Crystal & Space group & Case & Functional & Remark & Result \\
\hline
TaSbV2O10 & Amm2 & - & PBEsol+U & - & hole effective mass (harmonic mean over directions) 1.804 m0 \\
Mg2HgZn5Se8 & P3m1 & -1.5% uniaxial strain along [11-20] & DFT-HSE06 & without LO-TO splitting & maximum zone-center phonon frequency (no LO-TO splitting) 336 cm-1 \\
anti-rutile NTi2 & - & -3% biaxial strain in the (110) plane, other dimensions held & MACE-MPA-0 (machine-learned potential) & - & wavenumber of the lowest-lying optical phonon at the Brillouin zone centre (negative if imaginary) 83.42 cm-1 \\
BeHg4Se5 & I-4, No. 82 & - & PET-OMAD-S (machine-learned potential) & - & isotropic shear modulus μ (Hill approximation) 18.22 GPa; E_Hill 49.15 GPa; elastic stiffness constant C11 72.79 GPa; elastic stiffness constant C12 40.82 GPa; elastic stiffness constant C13 47.80 GPa; elastic stiffness constant C33 70.13 GPa \\
InN2Y & I41/amd, No. 141 & - & PET-OMAD-S+D3(BJ) (machine-learned potential) & - & wavenumber of the lowest-lying optical phonon at the Brillouin zone centre (negative if imaginary) 126.9 cm-1; average lattice thermal conductivity at 300 K 9.286 W/(m·K); lattice thermal conductivity perpendicular to the c axis at 300 K 8.555 W/(m·K); c-axis lattice thermal conductivity at 300 K 10.75 W/(m·K); isotopically pure lattice thermal conductivity κ_pure at 300 K, averaged over x, y and z 9.291 W/(m·K) \\
HgLaMg2P3 & P63/mmc, No. 194 & -1.2% uniaxial strain along [11-20] & DFT-r2SCAN & - & total energy per atom referenced to zero strain 1.015 meV atom⁻¹; uniaxial stress (tension positive) -1.231 GPa \\
YFI2 & P63/mmc & -3% biaxial strain in the (11-20) plane & r2SCAN+D3(BJ) & - & wavenumber of the lowest-lying optical phonon at the Brillouin zone centre (negative if imaginary) 19.98 cm-1 \\
AlFe4GaPt4 & P2/m, No. 10 & - & DFT (LDA) & - & magnetic moment per atom 1.05 μB/atom \\
AcCsSeTe & R3m, No. 160 & -1% uniaxial strain along [11-20] & DFT-r2SCAN & - & V/N 42.6 Å3/atom \\
Cs3CuRb2Sb2 & R-3m, No. 166 & - & evGW@r2SCAN & - & calculated lowest direct band-gap energy E_dir 2.490 eV \\
Ga2Al2N3P & Cmm2 & - & PET-MAD-S 1.6 (machine-learned potential) & - & formation enthalpy -0.78 eV/atom \\
AlGaN2 & Pmn21, No. 31 & - & PBEsol+D3(BJ) & - & formation enthalpy -1.13 eV/atom \\